Calculated properties

WC run on (10-10)-oriented ZnPdY surface in P-62m, film thickness 6.2 Å (remark: doubtful) finished: density of states N(E) averaged over approximately EF ± 0.2 eV = 0.637 states/eV per atom
PBE0 run on MgHg4Se2S2Te in C2 (remark: doubtful: it includes the strain energy of another functional's geometry) finished: alloy formation enthalpy from the I-4m2 parent compounds MgHg₄S₄Te and MgHg₄Se₄Te = -7.821 meV per atom